Crystal  Symmetry  System  measured  Functional  Remark  Result
Ba2CaS3 (barium calcium sulfide)  #164  Na atom occupying a Ba lattice site (Na_Ba), sublattice concentration 1/8  -  GGA-PBEsol  -  substitution energy E_sub 3.64 eV
W2Ru3Ir3  P-6m2  -  -  HISS  -  average DOS within approximately ±0.4 eV of the Fermi level 0.284 states/eV per atom
Al8Si (aluminum silicide)  #139  (101) surface, 3.6-Å-thick slab  -  HSE12  doubtful: it includes the strain energy of another functional's geometry  specific surface energy 1.14 J m-2
Ti3InN (titanium indium nitride)  #65  neutral In-on-Ti antisite (In_Ti) (15-fold site), 30-atom supercell, elemental reference states  -  r2SCAN+SOC  doubtful: it includes the strain energy of another functional's geometry  energy of formation 2.49 eV
MgZnNa4Si2Se8  Amm2  -  -  HSE06 hybrid DFT  doubtful: it includes the strain energy of another functional's geometry  formation energy referenced to the I-42m phases of MgNa2SiSe4 and ZnNa2SiSe4 1.338 meV per atom
B-Ta2O5  C2/c  (001) surface, 8.0 Å film  Ta2O5 (phase not stated): electron affinity = 3.3 eV  SG4  -  E_vac − E_CBM 5.24 eV
InSbSeTe2  -  neutral Te-site vacancy (V_Te) (next to 3 In) in a sheet, calculated in a cell of 35 atoms  -  HSE06 hybrid DFT  doubtful  E_vac − E_CBM 4.33 eV
Na2PbMnCl6 (sodium lead manganese chloride)  #146  Au atom occupying a Mn lattice site (Au_Mn), sublattice concentration 1/4  -  DD-RSH-CAM  -  theoretical maximum gap around the Fermi energy 2.777 eV; total magnetic moment per cell 16 μ_B; highest spin magnetic moment among all atomic sites 4.678 μ_B